Computed values

| formula | case | method | remark | result |
|---|---|---|---|---|
| the aqueous cleavage of the Si-Si bond of SiH2F-SiH3 (a cluster model of silicon) by HF2⁻ with NH4⁺ | 3 further explicit waters, etchant at 1 mol/L, its parts already together, associative path | ωB97M-V/SMD//B3LYP-D4 | this method missed its lab check | ΔE_elec of the reactant complex vs. separated reactants -31.7 kJ mol⁻¹; electronic energy of the first transition structure (Si–F formation accompanied by 2 H transfers) measured from the reactants at infinite separation -20.7 kJ mol⁻¹; ΔE_elec of the first intermediate (adduct) vs. separated reactants -43.3 kJ mol⁻¹; electronic energy of TS2 (Si–Si bond cleavage) relative to separated reactants 27.1 kJ mol⁻¹; electronic energy of IM2 (bond cleaved, new group attached to the centre) with respect to the isolated reactants 18.7 kJ mol⁻¹; electronic energy of the third transition state relative to the separated reactants (Si-O forms and 3 H transfers) 27.3 kJ/mol |
| Zr–O bond cleavage in Zr(OH)3-OZr(OH)3 (a cluster model of ZrO2) by H3PO4 in aqueous solution | microsolvated by 4 extra waters, 1 mol/L etchant, metal binds the entering ligand first | ωB97M-V/SMD//B3LYP-D4 | this method missed its lab check; includes the metal's uptake of water; the metal may hold too few waters; forms with a further bridge, which can be much lower, were left out | ΔE_elec of the reactant complex vs. separated reactants -202.3 kJ mol⁻¹; E_el(TS1, Zr-O formation) − E_el(separated reactants) -177.5 kJ mol⁻¹; electronic energy of INT1 (scissile bond intact, new group other than water bound to the metal) relative to the isolated reactants -229.8 kJ mol⁻¹; ΔE_elec of the H-transfer transition state TS2 vs. separated reactants -190.2 kJ mol⁻¹; relative electronic energy of intermediate 2 with the bond uncleaved and a new ligand other than water at the metal center (separated reactants = 0) -194.3 kJ mol⁻¹; electronic energy ΔE of the third TS (rupture of the Zr–O bond) measured from the isolated reactants -173.1 kJ mol⁻¹ |
| Ge–O bond cleavage in Ge(OGeH3)2(OH)-OGeH3 (a cluster model of GeO2) by H3PO4 in aqueous solution | 3 extra explicit H2O, [etchant] = 1 M, associative pathway | ωB97M-V/SMD//B3LYP-D4 | this method missed its lab check | ΔE_elec of the reactant complex vs. separated reactants -65.2 kJ mol⁻¹; E_el(TS1, Ge-O formation) − E_el(separated reactants) -46.9 kJ mol⁻¹; ΔE_elec of the first intermediate (adduct) vs. separated reactants -51.7 kJ mol⁻¹; electronic energy of the transition state involving 2 hydrogen transfers (TS2) referenced to the infinitely separated reactants -40.5 kJ mol⁻¹; electronic energy of the adduct intermediate IM2 with respect to the separated reactants -68.4 kJ mol⁻¹; electronic energy ΔE of the third TS (rupture of the Ge–O bond) measured from the isolated reactants -44.7 kJ mol⁻¹ |
| the aqueous cleavage of the In-N bond of In(NH2)2(NH3)-NHIn(NH2)2(NH3) (a cluster model of InN) by HCl | 3 further explicit waters, etchant at 1 mol/L, its parts already together, a path on which the metal first binds the new group | ωB97M-V/SMD//B3LYP-D4 | this method missed its lab check; includes the metal's uptake of water; the metal may hold too few waters; forms with a further bridge, which can be much lower, were left out | ΔE_elec of the reactant complex vs. separated reactants -373.6 kJ mol⁻¹; E_el(TS1, In-Cl formation) − E_el(separated reactants) -352.5 kJ mol⁻¹; INT electronic energy vs. separated reactants (non-water ligand added to metal, target bond unbroken) -355.5 kJ mol⁻¹; electronic energy ΔE of the second TS (rupture of the In–N bond) measured from the separated reactants -303.2 kJ mol⁻¹; ΔE_elec of the product complex vs. separated reactants -325.9 kJ mol⁻¹ |
| the aqueous cleavage of the Si-O bond of SiF2-O in the ring SiF2O(SiH2O) (a cluster model of strained SiO2) by HF with H3O⁺ | 3 further explicit waters, etchant at 1 mol/L, its parts already together, associative path | ωB97M-V/SMD//B3LYP-D4 | this method missed its lab check | ΔE_elec of the reactant complex vs. separated reactants -21.7 kJ mol⁻¹; relative electronic energy of TS1 (Si–F formation and H transfer, separated reactants set to zero) -18.5 kJ mol⁻¹; electronic energy of the adduct intermediate relative to the separated reactants -99.0 kJ mol⁻¹; ΔE(TS2, Si–O cleavage + H transfer) vs. separated reactants -98.1 kJ mol⁻¹; ΔE_elec of the product complex vs. separated reactants -159.5 kJ mol⁻¹ |
| aqueous-phase Hf–O bond breaking by H3PO4 in the Hf(OH)3-OY(OH)2(H2O) cluster modelling doped or mixed-composition HfO2 | microsolvated by 3 extra waters, 1 mol/L etchant, metal binds the entering ligand first | ωB97M-V/SMD//B3LYP-D4 | this method missed its lab check; includes the metal's uptake of water; the metal may hold too few waters; forms with a further bridge, which can be much lower, were left out | ΔE_elec of the reactant complex vs. separated reactants -229.9 kJ mol⁻¹; E_el(TS1, Hf-O formation) − E_el(separated reactants) -210.4 kJ mol⁻¹; electronic energy of INT1 (scissile bond intact, new group other than water bound to the metal) relative to the isolated reactants -285.3 kJ mol⁻¹; ΔE_elec of the H-transfer transition state TS2 vs. separated reactants -245.9 kJ mol⁻¹; relative electronic energy of intermediate 2 with the bond uncleaved and a new ligand other than water at the metal center (separated reactants = 0) -249.4 kJ mol⁻¹; electronic energy ΔE of the third TS (rupture of the Hf–O bond) measured from the isolated reactants -238.8 kJ mol⁻¹ |
| aqueous Si–N hydrolysis of the Si(OH)3-NHSiH3 cluster model of SiN_x with water as the attacking species | neat H₂O, associative path, 6 added explicit H₂O | ωB97M-V/SMD//B3LYP-D4 | this method missed its lab check | ΔE_elec of the reactant complex vs. separated reactants -51.3 kJ mol⁻¹; E_el(TS1, Si-O formation) − E_el(separated reactants) 4.8 kJ mol⁻¹; electronic energy of the adduct intermediate relative to the separated reactants -1.1 kJ mol⁻¹; electronic energy ΔE of the second TS (rupture of the Si–N bond) measured from the separated reactants 6.7 kJ mol⁻¹; ΔE_elec of the product complex vs. separated reactants -81.7 kJ mol⁻¹ |
| Si-H bond cleavage in SiH(SiH3)F-H (Si cluster model) by aqueous HF | 3 extra explicit H2O, [etchant] = 1 M, associative pathway | ωB97M-V/SMD//B3LYP-D4 | this method missed its lab check | ΔE_elec of the reactant complex vs. separated reactants -24.9 kJ mol⁻¹; relative electronic energy of TS1 (Si–F formation and H transfer, separated reactants set to zero) -21.0 kJ mol⁻¹; electronic energy of the adduct intermediate relative to the separated reactants -25.1 kJ mol⁻¹; electronic energy of TS2 (Si–H bond cleavage and H transfer) relative to separated reactants 20.4 kJ mol⁻¹; ΔE_elec of the product complex vs. separated reactants -97.4 kJ mol⁻¹ |
| Si–O bond cleavage in the zirconium silicate cluster model SiF3–OZr(OH)3 by F⁻ in aqueous solution | 3 extra explicit H2O, [etchant] = 1 M, associative pathway | ωB97M-V/SMD//B3LYP-D4 | this method missed its lab check; includes the metal's uptake of water; the metal may hold too few waters; forms with a further bridge, which can be much lower, were left out | ΔE_elec of the reactant complex vs. separated reactants -117.8 kJ mol⁻¹; E_el(TS1, Si-F formation) − E_el(separated reactants) -113.2 kJ mol⁻¹; ΔE_elec of the first intermediate (adduct) vs. separated reactants -145.0 kJ mol⁻¹; electronic energy of the transition state involving 2 hydrogen transfers (TS2) referenced to the infinitely separated reactants -84.3 kJ mol⁻¹; electronic energy of the adduct intermediate IM2 with respect to the separated reactants -123.0 kJ mol⁻¹; relative electronic energy of TS3 (Si-O bond formation with one H transfer) vs. separated reactants -104.4 kJ mol⁻¹ |
| wet-etch reaction in which HF in water breaks the Si-Si bond of silicon modeled as a SiH2(SiH3)-SiH3 cluster | 2 extra explicit H2O, [etchant] = 1 M, associative pathway | ωB97M-V/SMD//B3LYP-D4 | this method missed its lab check | ΔE_elec of the reactant complex vs. separated reactants -15.8 kJ mol⁻¹; electronic energy of the first transition structure (Si–F formation accompanied by 2 H transfers) measured from the reactants at infinite separation 60.5 kJ mol⁻¹; electronic energy of the adduct intermediate relative to the separated reactants 60.4 kJ mol⁻¹; E_el(TS2) − E_el(separated reactants) for Si-Si cleavage and H transfer 69.0 kJ mol⁻¹; ΔE_elec of the product complex vs. separated reactants -97.0 kJ mol⁻¹ |
| the aqueous cleavage of the Si-H bond of Si(OH)3-H by F⁻ with NH4⁺ | 3 further explicit waters, etchant at 1 mol/L, its parts already together, associative path | ωB97M-V/SMD//B3LYP-D4 | this method missed its lab check | ΔE_elec of the reactant complex vs. separated reactants -55.9 kJ mol⁻¹; E_el(TS1, Si-F formation) − E_el(separated reactants) -31.4 kJ mol⁻¹; electronic energy of the adduct intermediate relative to the separated reactants -47.6 kJ mol⁻¹; electronic energy of TS2 (Si–H bond cleavage and H transfer) relative to separated reactants 25.8 kJ mol⁻¹; ΔE_elec of the product complex vs. separated reactants -98.0 kJ mol⁻¹ |
| cleavage of the Si–O bond in Si(CH2CH2CF3)(CH3)2-OSiH3 (a model cluster for a silylated oxide or low-k dielectric) by aqueous OH⁻ | 3 extra explicit H2O, [etchant] = 1 M, associative pathway | ωB97M-V/SMD//B3LYP-D4 | this method missed its lab check | ΔE_elec of the reactant complex vs. separated reactants -29.7 kJ mol⁻¹; E_el(TS1, Si-O formation) − E_el(separated reactants) -3.9 kJ mol⁻¹; electronic energy of the adduct intermediate relative to the separated reactants -17.1 kJ mol⁻¹; electronic energy ΔE of the second TS (rupture of the Si–O bond) measured from the separated reactants -13.5 kJ mol⁻¹; ΔE_elec of the product complex vs. separated reactants -72.1 kJ mol⁻¹ |